DFT results

Calculations on an unsupported (-111) nanosheet comprising 6 cationic layers of m-HfO2 (P21/c) (2×1 cell, bare, doped with 2 Al for Hf and 1 O vacancy per 87 Å² cell, dopants in the middle layers) with one-shot HSE06 on r2SCAN+rVV10 orbitals and geometries (remark: not checked against measurements) yield a solution energy (taking up corundum and giving off monoclinic HfO2) of 1.542 eV per Al.